Relaxed structures from a DFT study of these cases:
- atomic F on the Sc-terminated ScSi(010) surface; axes c < a < b, 1.7 F atoms/nm²
- subsurface interstitial F under the Sc-terminated ScSi(010) surface; axes c < a < b, 1.7 F atoms/nm²
- inward diffusion of F at the Sc-terminated ScSi(010) surface; axes c < a < b, 1.7 F atoms/nm²
- outward diffusion of F at the Sc-terminated ScSi(010) surface; axes c < a < b, 1.7 F atoms/nm²
- the transition state for diffusion of F into the Sc-terminated ScSi(010) surface; axes c < a < b, 1.7 F atoms/nm²

They can include metastable forms, forms that only their symmetry keeps from distorting, and reference structures, such as a clean host or a free molecule. Many lattices were held, and may come from another functional. Learned potentials proposed many of the starting structures, and made any amorphous part.

A slab (1 F, 24 Sc and 24 Si atoms), relaxed in rev-vdW-DF2 with the first 16 atoms held:
49
Lattice="7.9506 0 0 -3.9753 7.3165 0 0 0 26.1" pbc="T T F"
Sc 1.988 2.744 5.5
Sc 5.963 2.744 5.5
Sc -1.988 6.402 5.5
Sc 1.988 6.402 5.5
Si 0 0.915 6.062
Si 3.975 0.915 6.062
Si 0 4.573 6.062
Si 3.975 4.573 6.062
Si 0 2.744 7.682
Si 3.975 2.744 7.682
Si 0 6.402 7.682
Si 3.975 6.402 7.682
Sc 1.988 0.915 8.244
Sc 5.963 0.915 8.244
Sc -1.988 4.573 8.244
Sc 1.988 4.573 8.244
Sc -0.001 2.743 10.429
Sc 3.973 2.743 10.429
Sc -0.002 6.402 10.429
Sc 3.974 6.402 10.429
Si 1.986 0.915 11.001
Si 5.961 0.914 11
Si -1.99 4.572 10.998
Si 1.986 4.573 10.998
Si 1.986 2.744 12.611
Si 5.961 2.742 12.609
Si -1.989 6.401 12.611
Si 1.986 6.403 12.61
Sc 0.001 0.914 13.186
Sc 3.971 0.915 13.186
Sc -0.002 4.573 13.172
Sc 3.973 4.573 13.172
Sc 1.985 2.743 15.374
Sc 5.96 2.738 15.361
Sc -1.99 6.403 15.374
Sc 1.985 6.407 15.361
Si 0.002 0.914 15.945
Si 3.968 0.914 15.945
Si -0.003 4.573 15.911
Si 3.972 4.573 15.912
Si -0.013 2.754 17.574
Si 3.982 2.754 17.575
Si 0.007 6.391 17.575
Si 3.963 6.392 17.575
Sc 5.96 0.915 18.014
Sc -1.99 4.574 18.014
Sc 1.985 4.572 18.014
Sc 1.985 0.915 18.256
F 1.983 0.922 20.143

A slab (1 F, 24 Sc and 24 Si atoms), relaxed in rev-vdW-DF2 with the first 16 atoms held:
49
Lattice="7.9506 0 0 -3.9753 7.3165 0 0 0 26.1" pbc="T T F"
Sc 1.988 2.744 5.5
Sc 5.963 2.744 5.5
Sc -1.988 6.402 5.5
Sc 1.988 6.402 5.5
Si 0 0.915 6.062
Si 3.975 0.915 6.062
Si 0 4.573 6.062
Si 3.975 4.573 6.062
Si 0 2.744 7.682
Si 3.975 2.744 7.682
Si 0 6.402 7.682
Si 3.975 6.402 7.682
Sc 1.988 0.915 8.244
Sc 5.963 0.915 8.244
Sc -1.988 4.573 8.244
Sc 1.988 4.573 8.244
Sc 0 2.733 10.43
Sc 3.971 2.733 10.43
Sc -0.004 6.413 10.43
Sc 3.975 6.412 10.43
Si 1.986 0.914 11.008
Si 5.961 0.914 11.014
Si -1.989 4.532 10.966
Si 1.985 4.614 10.967
Si 1.985 2.852 12.499
Si -1.99 6.294 12.5
Si 5.96 2.746 12.641
Si 1.985 6.399 12.641
Sc -0.023 0.915 13.249
Sc 3.993 0.915 13.249
Sc -0.003 4.573 13.215
Sc 3.973 4.573 13.215
F 1.984 0.916 14.202
Sc 1.983 2.727 15.43
Sc 5.959 2.74 15.429
Sc -1.992 6.421 15.43
Sc 1.983 6.408 15.429
Si -0.004 4.574 15.982
Si 3.971 4.574 15.982
Si -0.087 0.916 16.107
Si 4.053 0.916 16.107
Si -0.02 2.763 17.708
Si 3.986 2.763 17.708
Si 0.011 6.386 17.707
Si 3.955 6.385 17.708
Sc 1.983 0.916 18.057
Sc -1.992 4.593 18.072
Sc 1.983 4.556 18.072
Sc 5.958 0.916 18.153

A slab (1 F, 24 Sc and 24 Si atoms), relaxed in rev-vdW-DF2 with the first 16 atoms held:
49
Lattice="7.9506 0 0 -3.9753 7.3165 0 0 0 26.1" pbc="T T F"
Sc 1.988 2.744 5.5
Sc 5.963 2.744 5.5
Sc -1.988 6.402 5.5
Sc 1.988 6.402 5.5
Si 0 0.915 6.062
Si 3.975 0.915 6.062
Si 0 4.573 6.062
Si 3.975 4.573 6.062
Si 0 2.744 7.682
Si 3.975 2.744 7.682
Si 0 6.402 7.682
Si 3.975 6.402 7.682
Sc 1.988 0.915 8.244
Sc 5.963 0.915 8.244
Sc -1.988 4.573 8.244
Sc 1.988 4.573 8.244
Sc 3.973 2.731 10.435
Sc -0.002 2.757 10.435
Sc -0.002 6.402 10.449
Sc 3.973 6.402 10.409
Si 1.972 0.932 10.991
Si 5.974 0.932 10.991
Si -2.003 4.556 10.991
Si 1.999 4.556 10.991
Si -2.072 6.402 12.534
Si 2.066 6.403 12.534
Si 1.985 2.744 12.637
Si 5.96 2.744 12.637
Sc -0.003 0.917 13.218
Sc 3.972 0.887 13.208
Sc -0.003 4.6 13.209
Sc 3.972 4.571 13.218
F -0.004 6.402 14.492
Sc 1.983 2.745 15.424
Sc 5.958 2.744 15.424
Sc -2.027 6.403 15.396
Sc 2.017 6.403 15.396
Si -0.005 0.927 15.973
Si 3.97 4.563 15.973
Si 3.969 1.041 16.149
Si -0.005 4.447 16.149
Si -0.005 2.698 17.745
Si 3.969 2.791 17.743
Si -0.005 6.403 17.7
Si 3.97 6.403 17.669
Sc 1.97 0.901 18.075
Sc 5.969 0.9 18.075
Sc -2.005 4.588 18.075
Sc 1.994 4.589 18.075

A slab (1 F, 24 Sc and 24 Si atoms), relaxed in rev-vdW-DF2 with the first 16 atoms held:
49
Lattice="7.9506 0 0 -3.9753 7.3165 0 0 0 26.1" pbc="T T F"
Sc 1.988 2.744 5.5
Sc 5.963 2.744 5.5
Sc -1.988 6.402 5.5
Sc 1.988 6.402 5.5
Si 0 0.915 6.062
Si 3.975 0.915 6.062
Si 0 4.573 6.062
Si 3.975 4.573 6.062
Si 0 2.744 7.682
Si 3.975 2.744 7.682
Si 0 6.402 7.682
Si 3.975 6.402 7.682
Sc 1.988 0.915 8.244
Sc 5.963 0.915 8.244
Sc -1.988 4.573 8.244
Sc 1.988 4.573 8.244
Sc -0.002 2.745 10.436
Sc 3.973 2.742 10.436
Sc 0.001 6.402 10.428
Sc 3.972 6.402 10.425
Si 1.985 0.921 10.988
Si 5.962 0.915 11.003
Si -1.991 4.567 10.988
Si 1.987 4.573 11.002
Si 1.984 2.741 12.611
Si 5.96 2.747 12.611
Si -1.99 6.402 12.575
Si 1.988 6.402 12.618
Sc -0.002 0.911 13.192
Sc 3.975 0.895 13.185
Sc 0 4.593 13.185
Sc 3.973 4.577 13.19
Sc -1.984 6.404 15.3
Sc 1.95 2.699 15.378
Sc 5.925 2.792 15.376
Sc 2.021 6.405 15.393
Si -0.1 1.004 15.914
Si 3.874 4.49 15.911
Si 3.965 0.882 15.981
Si -0.01 4.611 15.985
F -2.639 6.406 17.261
Si 3.994 2.696 17.589
Si 0.021 2.798 17.591
Si 0.167 6.406 17.629
Sc 1.916 0.875 18.109
Sc 6.085 0.898 18.111
Sc -2.059 4.617 18.107
Sc 2.111 4.601 18.113
Si 3.841 6.407 19.191

A slab (1 F, 24 Sc and 24 Si atoms), relaxed in rev-vdW-DF2 with the first 16 atoms held:
49
Lattice="7.9506 0 0 -3.9753 7.3165 0 0 0 26.1" pbc="T T F"
Sc 1.988 2.744 5.5
Sc 5.963 2.744 5.5
Sc -1.988 6.402 5.5
Sc 1.988 6.402 5.5
Si 0 0.915 6.062
Si 3.975 0.915 6.062
Si 0 4.573 6.062
Si 3.975 4.573 6.062
Si 0 2.744 7.682
Si 3.975 2.744 7.682
Si 0 6.402 7.682
Si 3.975 6.402 7.682
Sc 1.988 0.915 8.244
Sc 5.963 0.915 8.244
Sc -1.988 4.573 8.244
Sc 1.988 4.573 8.244
Sc 0 2.742 10.432
Sc 3.973 2.745 10.426
Sc -0.002 6.401 10.426
Sc 3.975 6.404 10.432
Si 1.99 0.914 11.002
Si 5.957 0.914 11.006
Si -1.987 4.575 10.987
Si 1.988 4.571 10.987
Si 1.986 2.735 12.611
Si 5.956 2.752 12.594
Si -1.989 6.411 12.612
Si 1.98 6.393 12.594
Sc -0.041 0.915 13.188
Sc 3.995 0.915 13.184
Sc 0.005 4.562 13.181
Sc 3.981 4.582 13.18
Sc 2.087 2.874 15.332
Sc -1.889 6.273 15.335
Sc 5.904 2.859 15.352
Sc 1.928 6.285 15.351
F 1.413 0.917 15.88
Si 4.131 0.914 15.936
Si 7.452 0.914 15.99
Si 0.006 4.503 15.963
Si 3.982 4.641 15.961
Si 3.964 2.743 17.592
Si -0.01 6.403 17.592
Si -0.094 2.762 17.71
Si 3.881 6.384 17.703
Sc 1.984 0.914 17.978
Sc 1.956 4.522 18.04
Sc -2.02 4.625 18.041
Sc 5.911 0.915 18.146

A slab (1 F, 24 Sc and 24 Si atoms), relaxed in rev-vdW-DF2 with the first 16 atoms held:
49
Lattice="7.9506 0 0 -3.9753 7.3165 0 0 0 26.1" pbc="T T F"
Sc 1.988 2.744 5.5
Sc 5.963 2.744 5.5
Sc -1.988 6.402 5.5
Sc 1.988 6.402 5.5
Si 0 0.915 6.062
Si 3.975 0.915 6.062
Si 0 4.573 6.062
Si 3.975 4.573 6.062
Si 0 2.744 7.682
Si 3.975 2.744 7.682
Si 0 6.402 7.682
Si 3.975 6.402 7.682
Sc 1.988 0.915 8.244
Sc 5.963 0.915 8.244
Sc -1.988 4.573 8.244
Sc 1.988 4.573 8.244
Sc -0.003 2.744 10.429
Sc 3.976 2.744 10.429
Sc -0.001 6.403 10.43
Sc 3.974 6.403 10.43
Si 1.986 0.912 10.996
Si 5.962 0.916 11.002
Si -1.989 4.574 11.001
Si 1.986 4.576 10.996
Si 1.986 2.745 12.593
Si 5.961 2.745 12.615
Si -1.989 6.403 12.618
Si 1.986 6.403 12.619
Sc -0.001 0.912 13.175
Sc 3.973 0.912 13.175
Sc -0.001 4.578 13.175
Sc 3.973 4.578 13.175
Sc 1.985 2.747 15.323
Sc 5.96 2.747 15.388
Sc -1.991 6.381 15.391
Sc 1.985 6.431 15.391
Si 0.007 0.897 15.923
Si 3.962 0.897 15.923
Si 0.007 4.599 15.923
Si 3.962 4.598 15.922
Si 0.094 2.748 17.468
Si 3.875 2.748 17.468
Si -0.003 6.406 17.643
Si 3.972 6.406 17.643
Sc 1.984 0.909 18.015
Sc 1.984 4.586 18.015
Sc 5.96 1.136 18.193
Sc -1.991 4.359 18.193
F 5.96 2.746 19.61

A slab (1 F, 24 Sc and 24 Si atoms), relaxed in rev-vdW-DF2 with the first 16 atoms held:
49
Lattice="7.9506 0 0 -3.9753 7.3165 0 0 0 26.1" pbc="T T F"
Sc 1.988 2.744 5.5
Sc 5.963 2.744 5.5
Sc -1.988 6.402 5.5
Sc 1.988 6.402 5.5
Si 0 0.915 6.062
Si 3.975 0.915 6.062
Si 0 4.573 6.062
Si 3.975 4.573 6.062
Si 0 2.744 7.682
Si 3.975 2.744 7.682
Si 0 6.402 7.682
Si 3.975 6.402 7.682
Sc 1.988 0.915 8.244
Sc 5.963 0.915 8.244
Sc -1.988 4.573 8.244
Sc 1.988 4.573 8.244
Sc -0.001 2.733 10.428
Sc 3.974 2.745 10.423
Sc -0.002 6.388 10.434
Sc 3.974 6.395 10.449
Si 1.982 0.9 10.985
Si 5.966 0.901 10.986
Si -1.985 4.569 11
Si 1.982 4.57 10.998
Si 1.994 2.733 12.597
Si 5.956 2.736 12.599
Si -1.991 6.392 12.63
Si 1.986 6.392 12.63
Sc 3.974 0.93 13.099
Sc -0.003 0.919 13.201
Sc 0 4.503 13.202
Sc 3.971 4.578 13.186
F 3.968 0.255 15.02
Sc 1.91 2.83 15.339
Sc 6.035 2.828 15.34
Sc -1.876 6.464 15.44
Sc 1.867 6.47 15.442
Si 3.972 4.636 15.897
Si 0 0.909 15.987
Si -0.002 4.583 16.115
Si 3.972 2.544 17.057
Si -0.002 2.714 17.634
Si 3.971 6.459 17.665
Si -0.004 6.291 17.861
Sc -2.147 4.441 18.147
Sc 2.081 0.978 18.213
Sc 5.862 0.979 18.212
Sc 2.14 4.443 18.15
Si 3.974 2.697 19.409
